hydroxylated monoclinic HfO₂(1̄11) with 2.3 terminal OH, 2.3 bridging OH and 2.3 H₂O per nm², reaction O-H* + SiH3(NiPr2) → O-SiH3* + HNiPr2 (first ligand exchange), 1.31 nm² simulation cell / ωB97M-V//r2SCAN+rVV10 (remark: r2SCAN+rVV10 missed its lab check on barriers; a higher saddle may lie on the way; the by-product is still bonded) / reverse barrier from the adsorbed products: 0.87 eV
Si DB with N_2O backbonding near the Si₄O₅N₂/Si(001) interface, 1.9 Å into the amorphous Si4O5N2 from interface 1, total charge 0, reaction: Si-H + H2S → Si-SH + H2 / RPBE (remark: one path at one site in one model; an end point may not be fully relaxed; the products have a lower arrangement; not checked against measurements) / activation energy for the reverse reaction, Ea,r: 1.90 eV / EFS − EIS: 0.26 eV